Calculated properties

Within r2SCAN, CaAl3 (P6_3/mmc, no. 194) is found to have a ρ of 2.47 g cm⁻³, an energy above the convex hull of competing phases of 12 meV/atom, an atomization energy per atom of 3.47 eV/atom and a DOS at the Fermi level of 0.42 per eV per atom.
OsAs4 (P2_1/c, no. 14) was studied in r2SCAN+rVV10, where its ρ equals 8.69 g cm⁻³, its energy above the convex hull of competing phases equals 80 meV/atom and its atomization energy per atom equals 4.24 eV/atom.
TiV4O12 (R-3, no. 148) was studied in r2SCAN+U, where its ρ equals 2.80 g cm⁻³ and its energy above the convex hull of competing phases equals 25 meV/atom.
SmThGe2 (Cmcm, no. 63) was studied in r2SCAN, where its ρ equals 8.29 g cm⁻³, its energy above the convex hull of competing phases equals 21 meV/atom and its DOS at the Fermi level equals 0.40 per eV per atom.
MnTa35N18 (Cm, no. 8) was studied in r2SCAN, where its ρ equals 15.41 g cm⁻³, its energy above the convex hull of competing phases equals 17 meV/atom, its atomization energy per atom equals 7.82 eV/atom and its DOS at the Fermi level equals 0.32 per eV per atom.
BaTh2N3F (Pnma) was studied in r2SCAN+rVV10, where its ρ equals 8.77 g cm⁻³, its energy above the convex hull of competing phases equals 126 meV/atom and its atomization energy per atom equals 6.47 eV/atom.
Within r2SCAN, Ge2Ru3O10 (P2_1/c, no. 14) is found to have a ρ of 5.43 g cm⁻³, an energy above the convex hull of competing phases of 222 meV/atom and an atomization energy per atom of 4.89 eV/atom.
Within r2SCAN+rVV10, YAuS2 (R-3m, no. 166) is found to have a ρ of 5.53 g cm⁻³, an energy above the convex hull of competing phases of 72 meV/atom and an atomization energy per atom of 5.02 eV/atom.
Within r2SCAN, Re3Pt4 (P63/m) is found to have a ρ of 21.27 g cm⁻³, an energy above the convex hull of competing phases of -25 meV/atom, an atomization energy per atom of 6.69 eV/atom and a DOS at the Fermi level of 0.47 per eV per atom.
KSc2Ta7C9 (P4/mmm) was studied in r2SCAN, where its ρ equals 10.23 g cm⁻³, its energy above the convex hull of competing phases equals 192 meV/atom, its atomization energy per atom equals 7.57 eV/atom and its DOS at the Fermi level equals 0.27 per eV per atom.
Within r2SCAN+rVV10, InAlSi2Se6 (P4/mbm, no. 127) is found to have a ρ of 3.88 g cm⁻³, an energy above the convex hull of competing phases of 64 meV/atom and an atomization energy per atom of 3.82 eV/atom.
Within r2SCAN, Cd2AlTaO6 (R-3, no. 148) is found to have a ρ of 8.00 g cm⁻³, an energy above the convex hull of competing phases of 16 meV/atom and an atomization energy per atom of 5.51 eV/atom.